Computed values

Calculations on ReMo3S8 (Pmm2) (biaxially strained by -1.6% in the (010) plane) with GFN1-xTB (tight binding) (remark: doubtful: it relaxed to a cell whose proportions differ from the given one's by over 8%) yield an average DOS within approximately ±0.4 eV of the Fermi level of 0.260 states/eV per atom, a total energy per atom referenced to zero strain of 5.277 meV per atom and an average in-plane normal stress (+ tensile, − compressive) of -2.955 GPa.